Calculated properties

Crystal	Symmetry	Case	Functional	Remark	Result
antipolar Pbca ZrO2 co-doped with 6.25% Al and 3.12% Si on the cation sublattice and charge-compensated by 1.56% vacancies on the O sublattice	-	unstressed, disorder represented by a single Zr29Al2SiO63 quasirandom cell	HSE06 on r²SCAN+rVV10 geometries	not checked against measurements; the polar phase is strongly distorted	offset of the highest occupied level from that of the polar Pca2_1 phase, aligned at the anions 0.10 eV; conduction-band offset relative to the polar Pca21 phase (anion-aligned) 0.07 eV
α-quartz silica	P3221	Li-C pair (Li_i–C_O), charge 0, spin 1/2, about C1 symmetry, nucleus: Si with 3 O at 1.61 to 1.62 Å and 1 C at 1.83 Å, 1.83 Å from the atom with the most spin	PBEsol on HSE06 geometries	-	Voronoi spin population of the atom 0.016 electrons
hydroxylated wurtzite ZnO(0001), with 5.6 bridging OH per nm²	-	surface Zn atom (bonded to 3 O, and to Cl of the adsorbate; 1.3 Å below the adsorbate-free surface's top heavy atom) beside reacted Si2Cl6 (split into Cl5Si2 (on O) and Cl (on Zn)), coverage 0.92 per nm²	r²SCAN ΔSCF on r²SCAN+rVV10 geometries	its lab check passed, but had no case like this; the slab has an unscreened polarization field; other products may be lower	relaxation contribution to the Zn 2p3/2 chemical shift with respect to the substrate peak 0.09 eV
HfO2(-111) (monoclinic, hydroxylated, terminal OH 2.3/nm², bridging OH 2.3/nm²)	-	gain peak (mostly the O-H stretch of OH bonded to Hf and Ru) in the infrared difference spectrum (after less before, reacting groups only, field normal to the surface, 20 cm-1 line width) of the step O-H* + Ru(EtCp)(dmpd) → O-Ru(EtCp)* + Hdmpd (dmpd = 2,4-dimethylpentadienyl), slab model with a cell area of 1.3 nm²	r²SCAN+rVV10	such values missed their lab check in r2SCAN+rVV10; the product may have lower forms	harmonic frequency ω 3833 cm⁻¹